Computed values

With r²SCAN, we obtain for wurtzite Al₀.₇₅Sc₀.₂₅N with silicon substituted on 6.25% of cation sites and a compensating cation-vacancy concentration of 2.08% of cation sites ((0001) epitaxial film, +3% biaxial strain, alloy modeled by one Al₃₂Sc₁₂Si₃N₄₈ SQS) (remark: not checked against measurements) a longitudinal acoustic velocity along c (open circuit) of 8.71 km/s.
With r2SCAN+rVV10, we obtain for wurtzite AlN doped with B (8.33% of all cation sites), with the dopants restricted to alternating c-planes (Al₄₄B₄N₄₈ cell at its equilibrium lattice parameters) a longitudinal acoustic velocity along c (open circuit) of 11.33 km/s.
With HSE06, we obtain for wurtzite AlN doped with 12.5% B on the cation sites (relaxed lattice parameters and positions (zero stress), one Al₄₂B₆N₄₈ SQS, no configurational averaging) a longitudinal acoustic velocity along c (open circuit) of 11.33 km/s.
With PBEsol, we obtain for wurtzite AlN with Mg on 8.33% of the cation sites and Si on 8.33% of the cation sites (stress-free, one quasi-random Al40Mg4Si4N48 cell) a longitudinal acoustic velocity along c (open circuit) of 10.59 km/s.